When La2SnBr2 in R-3m (-1% biaxial strain in the (0001) plane) is calculated with rVV10, the strain energy Es is 1.351 meV per atom and the average of the two in-plane principal stresses (tension taken as positive) is -0.604 GPa.
When tetragonal Se4V5 in I4/m (+2.25% biaxial strain in the (001) plane, other dimensions held) is calculated with DFT (PBEsol), the strain energy Es is 13.84 meV per atom and the average of the two in-plane principal stresses (tension taken as positive) is 6.218 GPa.
We ran MACE-MPA-0 (machine-learned potential) on tetragonal MoPd4W in P4/mmm (+4.5% shear strain between [001] and [110]) and found that its strain energy Es is 10.19 meV per atom and its shear stress is 4.732 GPa.
When cubic BiHgNaSr in F-43m (-1.5% biaxial strain in the (001) plane) is calculated with PET-MAD-S 1.6 (machine-learned potential), the strain energy Es is 2.482 meV per atom and the average of the two in-plane principal stresses (tension taken as positive) is -0.849 GPa.
When rhombohedral ClLi4N in R-3m (+3% biaxial strain in the (10-10) plane) is calculated with optB88-vdW, the strain energy Es is 6.155 meV per atom and the average of the two in-plane principal stresses (tension taken as positive) is 2.495 GPa.
We ran PET-OMAD-S+D3(BJ) (machine-learned potential) on RuO4 in C2/c (-3% biaxial strain in the (100) plane) and found that its strain energy Es is 2.093 meV per atom and its average of the two in-plane principal stresses (tension taken as positive) is -0.815 GPa.
We ran CHGNet 0.3.0 (machine-learned potential) on tetragonal Np in P4/nmm (+3% biaxial strain in the (001) plane, other dimensions held) (remark: doubtful: it relaxed to a cell whose proportions differ from the given one's by over 8%) and found that its strain energy Es is 44.14 meV per atom and its average of the two in-plane principal stresses (tension taken as positive) is 9.639 GPa.
When rhombohedral Al6C3N2 in R-3m (+1% uniaxial strain along [1-100]) is calculated with GAM, the strain energy Es is 0.622 meV per atom and the axial stress under uniaxial loading (tensile positive) is 2.000 GPa.